Simulation summary

formula; space group; system; theory; remark; result
rutile GeO2; -; interstitial W (W_i) diffusion, +6 charge state; r²SCAN; "r2SCAN's barrier changed by -0.87 eV from the smaller supercell to the larger, so it may not be converged in the cell's size; In r2SCAN a form with the displaced host atom further from the guest, or the host further rearranged, lies up to 0.9 eV below the lowest compact form"; "migration barrier (along [0 0 1]) 1.86 eV; upper bound on the migration barrier (in all three dimensions) 1.97 eV"
AgC6F5; No. 63; vacant C site (Va_C), 4c position, (x, y, z) = (0, 0.4, 0.25), growth chemical potentials minimizing the defect's E_form; r2SCAN+rVV10 with HSE06 band edges; further charges may be stable; "formation energy with Fermi level at valence band top (charge +1) 2.55 eV; formation energy with Fermi level at valence band top (charge 0) 2.45 eV; formation energy with Fermi level at valence band top (charge -1) 4.57 eV; formation energy with Fermi level at valence band top (charge -2) 8.11 eV"